Calculated properties

According to r²SCAN, the (110) surface of Ru2PtNiAl4 (space group P4mm) (8.5 Å film) has a γ_surf of 1.92 J m-2.

According to HSE, a (010)-oriented surface of La3GaSi (space group P21/m) (9.7 Å film) (remark: doubtful: it includes the strain energy of another functional's geometry) has a γ_surf of 0.91 J m-2.

According to GGA-PBEsol, a (010)-oriented surface of CaMn2Bi2 (space group P21/m) (4.0 Å film) (remark: not the ground state) has a γ_surf of 0.77 J m-2.

At the HSE12s level, a (010)-oriented surface of BaInTaO5 (space group C2/c) (9.7 Å film) (remark: doubtful: it includes the strain energy of another functional's geometry) shows a γ_surf of 2.11 J m-2.

According to PET-OMat-S (machine-learned potential), the (100) surface of La3PtTe2 (space group I4/mmm) (8.9 Å film) has a γ_surf of 0.67 J m-2.

According to vdW-DF2, a (100)-oriented surface of La2Rh2Pd (space group Immm) (6.9 Å film) (remark: doubtful: it includes the strain energy of another functional's geometry) has a γ_surf of 0.89 J m-2.

According to r²SCAN+rVV10, the (100) surface of Sr3PdCu (space group P21/m) (14.1 Å film) has a γ_surf of 0.64 J m-2.

According to GGA-PBEsol, the (11-20) surface of V2GaC (space group R-3m) (8.7 Å film) has a γ_surf of 2.81 J m-2.

At the SCAN+rVV10 level, a (0001)-oriented surface of VMo6 (space group R-3m) (12.6 Å film) (remark: doubtful: it includes the strain energy of another functional's geometry) shows a γ_surf of 3.52 J m-2.

According to r²SCAN, a (110)-oriented surface of Li2O (dilithium oxide) (space group P42/mnm) (9.1 Å film) has a γ_surf of 0.77 J m-2.

According to HSE, the (11-20) surface of In5P3As2 (space group R-3m) (5.8 Å film) (remark: doubtful: it includes the strain energy of another functional's geometry) has a γ_surf of 0.57 J m-2.

At the HISS level, a (10-10)-oriented surface of BaZn (space group P63/mmc) (12.0 Å film) (remark: doubtful: it includes the strain energy of another functional's geometry) shows a γ_surf of 0.54 J m-2.

According to BEEF-vdW, a (100)-oriented surface of Pb2Sn2SeTe3 (space group C2/m) (7.3 Å film) (remark: doubtful: it includes the strain energy of another functional's geometry) has a γ_surf of 0.52 J m-2.

According to HISS, a (100)-oriented surface of AcZnPO (space group P4/nmm) (18.3 Å film) (remark: doubtful: it includes the strain energy of another functional's geometry) has a γ_surf of 0.94 J m-2.

At the PET-OMat-S (machine-learned potential) level, a (110)-oriented surface of WPt5Cu4 (space group P4/mmm) (3.9 Å film) shows a γ_surf of 1.94 J m-2.

At the HSE level, a (110)-oriented surface of Sn5Te6 (space group C2/m) (6.2 Å film) (remark: doubtful: it includes the strain energy of another functional's geometry) shows a γ_surf of 0.14 J m-2.